Calculated properties

* polar orthorhombic HfO2 in Pca21, #29, Ag interstitial: HSE06 (remark: further charges may be stable) triple donor level (+2/+3) above E_v 0.71 eV, triple donor level (+2/+3) below E_c 5.37 eV, double donor level (+1/+2) above E_v 1.25 eV, double donor level (+1/+2) below E_c 4.84 eV, transition level (−1/+1) above E_v 4.47 eV, transition level (−1/+1) below E_c 1.61 eV
* quartz (SiO2) in P3221, #154, S on the O site next to Zr on the Si site: r2SCAN (remark: some electrons of S_O–Zr_Si(-2) may be the host's own) double acceptor level (−2/−1) above E_v 6.29 eV
* Nb2SrO4 in Pbcm, #57, H interstitial: DD-RSH-CAM transition level (−1/+1) above E_v 0.53 eV, transition level (−1/+1) below E_c 1.52 eV
* langasite-type NbAl3Ca3Si2O14, vacant O site, site 2d at 1/3 2/3 0.78: DD-RSH-CAM (remark: further charges may be stable) transition level (0/+2) above E_v 5.39 eV, transition level (0/+2) below E_c 2.28 eV
* AlHg2AgTe4 in I-42m, #121, H interstitial: HSE06 (remark: further charges may be stable) transition level (−1/+1) above E_v 0.92 eV, transition level (−1/+1) below E_c 0.05 eV
* zincblende Si0.5Ge0.5 in F-43m, #216, vacant Si site, an ordered alloy: HSE06 donor level (0/+1) above E_v 0.14 eV, donor level (0/+1) below E_c 0.96 eV, acceptor level (−1/0) above E_v 0.37 eV, acceptor level (−1/0) below E_c 0.73 eV, double acceptor level (−2/−1) above E_v 0.86 eV, double acceptor level (−2/−1) below E_c 0.24 eV
* Fr3LuP2O8 in P-3m1, #164, H interstitial: HSE06 transition level (−1/+1) above E_v 4.37 eV, transition level (−1/+1) below E_c 1.71 eV
* CaHfTi2O7 in P-1, Ti on Hf's site, site 2i at 0.5 0.76 0.97: r²SCAN with HSE06 band edges (remark: further charges may be stable) transition level (0/+4) above E_v 1.08 eV, transition level (0/+4) below E_c 3.55 eV
* AlN, native N interstitial: HSE06 triple donor level (+2/+3) above E_v 0.10 eV, triple donor level (+2/+3) below E_c 5.50 eV, double donor level (+1/+2) above E_v 0.52 eV, double donor level (+1/+2) below E_c 5.08 eV, donor level (0/+1) above E_v 2.23 eV, donor level (0/+1) below E_c 3.37 eV
* IrPTe in Pbca, O on P's site: r²SCAN with HSE06 band edges donor level (0/+1) above E_v 1.03 eV, donor level (0/+1) below E_c 0.50 eV, acceptor level (−1/0) above E_v 1.19 eV, acceptor level (−1/0) below E_c 0.34 eV
* ZnGaInO4 in P2/m, #10, F on the O site next to N on the O site, an ordered alloy: PBE0 (remark: F_O–N_O(+4) may not be converged) transition level (+3/+4) above E_v 0.58 eV
* PaRbS3 in Pm-3m, #221, native S interstitial: HSE06 (remark: further charges may be stable) transition level (−2/0) above E_v 1.71 eV, transition level (−2/0) below E_c 0.42 eV
* orthorhombic SiP in Cmc21, C on P's site, site 4a at 0 0.11 0.35: HSE06 (remark: further charges may be stable) acceptor level (−1/0) above E_v 0.84 eV, acceptor level (−1/0) below E_c 1.03 eV
* Si, C at a substitutional site next to S at a substitutional site: HSE06 donor level (0/+1) above E_v 0.42 eV, donor level (0/+1) below E_c 0.73 eV
* cubic diamond (C), Cu interstitial: HSE06 donor level (0/+1) above E_v 3.35 eV, donor level (0/+1) below E_c 1.95 eV, acceptor level (−1/0) above E_v 4.70 eV, acceptor level (−1/0) below E_c 0.60 eV
* wurtzite ZnSe in P63mc, Co on Zn's site: HSE06 acceptor level (−1/0) above E_v 2.45 eV, acceptor level (−1/0) below E_c 0.00 eV